Computed values

C3Si in P-4m2 (-2% biaxial strain in the (001) plane) was studied in rSCAN, where its volume per atom equals 7.7 Å³/atom.